LaPtGa2 (Cmmm), under biaxial strain of -4.5% in the (010) plane, other dimensions fixed; r2SCAN; average nearest-neighbor distance ⟨d_NN⟩ 2.639 angstrom; shortest Pt nearest-neighbour distance 2.467 angstrom; maximum first-shell bond length around platinum 2.965 angstrom